Computed values

## bare β-Ga2O3(010), reaction Ga(OCH3)3* + 3 H* (on O) → Ga vacancy holding 3 H + Ga(OCH3)3(g) at a top Ga atom (originally bonded to 3 O), 1.37 nm² cell
r2SCAN+rVV10 results
remark: not checked against measurements; the surface is metastable, as it has a lower form
desorption energy of the etching product: 5.14 eV